Simulation summary

When InGaAsSb [Pmm2] is calculated with PBEsol (remark: metallic, and in good metals electrons carry most of the heat; the lattice part leaves out scattering by electrons, so may be too high), the lowest optical phonon at the zone centre (negative if imaginary) is 46.17 cm⁻¹, the mean lattice thermal conductivity at 300 K is 12.40 W/(m K) and the mean lattice thermal conductivity at 300 K with a single isotope of each element is 12.48 W/(m K).
We ran PET-OMAD-S (machine-learned potential) on Al3Ga2InSb6 [Pmm2] and found that its volume is 29.8 Å³ per atom.